First-principles data

rev-vdW-DF2 run on TiCl3 adsorbate on the silicon-terminated (111) face of C54-structured TiSi2 already covered by 13.2 additional silicon atoms per square nanometer, slab area 1.36 × 10⁻¹⁴ cm² per cell (remark: the search may have missed a lower arrangement of the layer) finished: smallest bond length between Ti of the adsorbate and Si of the surface = 2.69 Å, longest Ti-Cl bond length in the adsorbate = 2.25 Å